Computed values

Compound	Symmetry	Method	Remark	Energy relative to the P-3m1 (form 1) structure [meV/atom]
SrY₂S₃	Immm	rSCAN	doubtful: it includes the strain energy of another functional's geometry	32.38